Calculated properties

Within DFT-r2SCAN, monoclinic Y2Sc4Ga3N3 in C2/c is found to have a PDOS(EF) of yttrium 4d orbitals per eV per atom of Y of 0.32, a PDOS(EF) of scandium 3d orbitals per eV per atom of Sc of 0.32, a PDOS(EF) of gallium 4s orbitals per eV per atom of Ga of 0.017, a PDOS(EF) of gallium 4p orbitals per eV per atom of Ga of 0.12 and a PDOS(EF) of nitrogen 2p orbitals per eV per atom of N of 0.016.

Within DFT-r2SCAN, orthorhombic La3Rh4Zn4 in Immm is found to have a PDOS(EF) of lanthanum 5d orbitals per eV per atom of La of 0.54, a PDOS(EF) of lanthanum 4f orbitals per eV per atom of La of 0.078, a PDOS(EF) of rhodium 4d orbitals per eV per atom of Rh of 0.38 and a PDOS(EF) of zinc 3d orbitals per eV per atom of Zn of 0.009.

Within DFT-r2SCAN, tetragonal Y2AgAu in P4/mmm is found to have a PDOS(EF) of yttrium 4d orbitals per eV per atom of Y of 0.74, a PDOS(EF) of silver 4d orbitals per eV per atom of Ag of 0.061 and a PDOS(EF) of gold 5d orbitals per eV per atom of Au of 0.071.

La8RuIn3 in P63mc was studied in DFT-r2SCAN, where its PDOS(EF) of lanthanum 5d orbitals per eV per atom of La equals 0.56, its PDOS(EF) of lanthanum 4f orbitals per eV per atom of La equals 0.059, its PDOS(EF) of ruthenium 4d orbitals per eV per atom of Ru equals 0.30, its PDOS(EF) of indium 5s orbitals per eV per atom of In equals 0.013 and its PDOS(EF) of indium 5p orbitals per eV per atom of In equals 0.19.

Within DFT-r2SCAN, rhombohedral Ti2SbS in R3m is found to have a PDOS(EF) of titanium 3d orbitals per eV per atom of Ti of 1.11, a PDOS(EF) of antimony 5s orbitals per eV per atom of Sb of 0.021, a PDOS(EF) of antimony 5p orbitals per eV per atom of Sb of 0.14 and a PDOS(EF) of sulfur 3p orbitals per eV per atom of S of 0.058.

Within DFT-r2SCAN, tetragonal CaCo2Ge2 in P4/nmm is found to have a PDOS(EF) of calcium 3d orbitals per eV per atom of Ca of 0.33, a PDOS(EF) of cobalt 3d orbitals per eV per atom of Co of 0.90, a PDOS(EF) of germanium 4s orbitals per eV per atom of Ge of 0.040 and a PDOS(EF) of germanium 4p orbitals per eV per atom of Ge of 0.35.

Within DFT-r2SCAN, monoclinic Zr3Zn4Al2 in C2/m is found to have a PDOS(EF) of zirconium 4d orbitals per eV per atom of Zr of 0.95, a PDOS(EF) of zinc 3d orbitals per eV per atom of Zn of 0.017 and a PDOS(EF) of aluminum 3p orbitals per eV per atom of Al of 0.15.

hexagonal Mg14ZrCu in P-6m2 was studied in DFT-r2SCAN, where its PDOS(EF) of zirconium 4d orbitals per eV per atom of Zr equals 1.56 and its PDOS(EF) of copper 3d orbitals per eV per atom of Cu equals 0.050.